{"compound": "cubic wolfram", "space_group": "Im-3m, No. 229", "system": "palladium replacing tungsten at the pure screw (1/2)⟨111⟩ dislocation, dislocation with b = 1/2⟨111⟩ lying along ⟨111⟩, defect–image distance 8.2 Å along the line", "method": "PBEsol", "nearest-neighbor distance of Pd at the dislocation core [Å]": 2.67, "Löwdin charge on Pd at the dislocation core [e]": 0.32, "core-centre distance of the minimum-energy site [Å]": 1.6, "excess Voronoi volume of its most stable site in the clean dislocation core [%]": 3.4}
{"compound": "gallium monoarsenide", "system": "complex formed by N substituting for As and an As-site vacancy, charge 0, spin 1/2, about C1 symmetry, nucleus: As with 4 Ga at 2.44 to 2.56 Å, 2.56 Å from the atom with the most spin", "method": "r2SCAN on HSE06 geometries", "remark": "this charge is never the stable one; the isotropic part lacks core polarization; in a test radical the isotropic part was over 25% off the all-electron value", "A_iso(⁷⁵As) [MHz]": 173, "⁷⁵As anisotropic HFCC (A∥ − A_iso)/2 [MHz]": 23.1}
{"compound": "4H-SiC(0001), with one H on each top Si atom, after adsorbing 2.0 HF per nm²", "system": "surface unit cell of 0.98 nm²", "method": "r2SCAN+rVV10", "remark": "a rebuilt layer, which a real surface needn't reach; from a provisional projection; on the hexagonally stacked one of this polytype's two terraces", "bond-averaged H-C ICOHP for added H atoms with C coordination number 1 [eV]": -9.13, "mean ICOBI per H–C bond, added H with 1 C neighbours": 0.89}
{"compound": "amorphous 1:2:1 indium-gallium-zinc oxide", "system": "O atom (bonded to 2 In and 1 Ga; 3.78 Å from the defect) at interstitial H (charge -1; as a hydroxyl; nearest metals Ga at 2.4 Å, In at 2.5 Å, Ga at 2.8 Å, Ga at 2.9 Å and In at 3.0 Å)", "method": "r²SCAN", "remark": "such values missed their lab check; a learned potential made the glass; it may ionize in a larger cell; metals trap two of the electrons, and in HSE06 such forms are almost never as stable as charge +1; includes a lasting rearrangement of the glass", "NQCC C_Q for ¹⁷O [MHz]": 5.13, "EFG asymmetry parameter η": 0.53}
{"compound": "elementary step RuO(CH2CHCH2)* + * → Ru(CH2CHCH2)* + O* on Ru(0001)", "method": "harmonic transition-state theory on r2SCAN+rVV10//rev-vdW-DF2", "remark": "the same calculation in rev-vdW-DF2 missed its lab check on barriers", "lg(k_fwd/s⁻¹) at 200 °C": 8.2, "lg(k_fwd/s⁻¹) at 300 °C": 9.2, "lg(k_fwd/s⁻¹) at 400 °C": 9.8, "log10 of the reverse rate coefficient in s⁻¹ per surface site at 300 °C, for unit coverages of the reacting species": 6.4}
{"compound": "cubic iridium", "space_group": "Fm-3m, No. 225", "system": "freestanding 1.16 nm thick membrane with (100) surface orientation, made, 6 atomic planes, ordered array of 6.7 O adatoms per nm² on the upper surface", "method": "RPBE on rescaled r2SCAN geometries", "remark": "not checked against measurements", "E_ads per O atom (vs. ½ O2, negative = exothermic, ZPE excluded) [eV]": -1.62}
{"compound": "gaseous boron trifluoride (BF3)", "system": "F atom (bonded to B; one of 3 alike), free gas-phase molecule", "method": "HSE06 ΔSCF on r2SCAN+rVV10 geometries", "fluorine 1s ionisation energy referred to the vacuum level and calibrated against one measured line [eV]": 694.81, "F 1s core-level shift with respect to H-bound F in gaseous HF [eV]": 0.50}
{"compound": "monoclinic gallia", "system": "Zn substituting for Ga, tetrahedral Ga site, -1 charge state, free-carrier scattering neglected, defect concentration 1 × 10²⁰ cm⁻³, T = 300 K, RTA", "method": "PBEsol (partly with r2SCAN force constants) + T-matrix and Boltzmann transport", "remark": "the same calculation in r2SCAN missed its lab check on dopants that give free carriers; the defect's scattering is probably a little low", "phonon frequency at 50% cumulative lattice thermal conductivity [THz]": 2.2, "mean free path below which phonons carry 50% of the heat [nm]": 74}
{"compound": "reactant-complex minimum on the gas-phase potential energy surface for the oxidative addition RuCl4 + NH3 → RuH(NH2)Cl4", "system": "spin multiplicity 1", "method": "ωB97X-D3(BJ)", "Hirshfeld partial charge summed over the first reactant's atoms [e]": -0.24}
{"compound": "amorphous phase of TiO2", "system": "reaction Ti-O + HF → Ti-F + H-O of one molecule with one Ti-O bond, single reaction site picked for a low TS: breaking bond 1.78 Å, first shell of attacked Ti 5 O, first shell of leaving O 2 Ti, angle at leaving atom 131°", "method": "rev-vdW-DF2 on r2SCAN+rVV10 geometries", "remark": "not checked against measurements; a learned potential made the glass; other bonds change too; the search is unsure in glasses with a metal; the energy may include a settling of the glass", "E(pre-reaction complex) − E(empty glass) − E(free molecule) [eV]": -0.12}
{"compound": "Yb-substituted wurtzite GaN (8.33% cation-site substitution)", "system": "fully relaxed Ga44Yb4N48 supercell, one special quasi-random structure", "method": "r2SCAN+rVV10", "mean basal-plane Born effective charge of Ga (⊥ c) [e]": 2.65, "mean c-axis Born effective charge of Ga [e]": 2.78, "mean basal-plane Born effective charge of Yb (⊥ c) [e]": 2.91, "mean c-axis Born effective charge of Yb [e]": 3.24, "mean basal-plane Born effective charge of N (⊥ c) [e]": -2.67, "mean c-axis Born effective charge of N [e]": -2.82}
{"compound": "amorphous InGaZnO4 containing an H_i defect", "method": "HISS", "remark": "a learned potential made the glass; not checked against measurements", "SD over sites of the (+1/-1) CTL (hydridic H only at q = -1) [eV]": 0.21}
{"compound": "F on O's site in a stack of amorphous Ta2O5 between TiN(001) electrodes", "system": "2.0 Å from the outermost electrode layer at interface 1, site with 2 Ta + 1 Ti nearest neighbours, areal density 8.6×10¹³ cm⁻²", "method": "HSE06", "remark": "one site in one model; includes another atom's leaving its site; includes a wider rearrangement of the stack; another form of the defect shifts it differently; only its sign was checked against measurements", "electron barrier shift (positive for an increase in effective work function) [eV]": 0.34}
{"compound": "ZnO, layered hexagonal, buckling suppressed by constraint, Mg dopant on 66.7% of cation sites", "system": "-1% biaxial strain relative to the wurtzite phase's (0001) plane, one Mg32Zn16O48 SQS cell", "method": "r²SCAN", "remark": "the same calculation in HSE06 missed its lab check", "computed electronic band gap (counting any defect levels) [eV]": 3.26}
{"compound": "gas-phase dissociative electron attachment e⁻ + IrCp(NH3) → Ir(NH3) + Cp⁻", "method": "PBE0-D3(BJ)//ωB97X-D3(BJ)", "remark": "not checked against measurements", "thermodynamic threshold (T = 0 K) [eV]": 1.84}
{"compound": "Al", "space_group": "Fm-3m", "system": "Mn-Mn pair (Mn on Al's site), 108-site supercell, 4.87 Å apart, on lattice sites 4.88 Å apart, sharing 2 host neighbours, antiparallel moments", "method": "PBEsol on rescaled r2SCAN geometries", "remark": "the same calculation in r2SCAN missed its lab check on indium's pairs in Cu and Ag; takes r2SCAN's k-mesh correction, which is too large for this functional; may not be converged with the k-mesh", "E_bind (> 0 attractive, < 0 repulsive) [eV]": 0.081}